DFT results

| formula | method | remark | energy required to form a Ru vacancy [eV] | self-interstitial formation energy in Ru [eV] |
|---|---|---|---|---|
| Ru self-diffusion along the (11-24)[1-100] symmetric tilt grain boundary in hcp Ru | PBEsol | the same calculation in r2SCAN missed its lab check | 1.61 | 1.41 |